Calculations on gaseous VO(OH) (name: hydroxooxovanadium) with ωB97M-V//ωB97X-D3(BJ) yield a V 4s AO contribution to the excess-electron MO (optimized anion) of 56 %, a V 3d AO contribution to the excess-electron MO (optimized anion) of 25 %, an O 2p AO contribution to the excess-electron MO (optimized anion) of 6 %, a fraction of the relaxed anion's excess-electron orbital outside the occupied free-atom shells of 12 % and an RMS radius of the excess-electron orbital in the relaxed anion of 2.0 angstrom.

With r²SCAN+rVV10//rev-vdW-DF2, we obtain for formation of cyclo[C(CH2CH3)CH2CH2CH2CH2CH]* and H* from cyclo[C(CH2CH3)CH2CH2CH2CH2CH2]* on the Ru(10-11) facet (remark: the same calculation in rev-vdW-DF2 missed its lab check) an energy barrier for the surface reaction from the adsorbed initial state of 0.14 eV.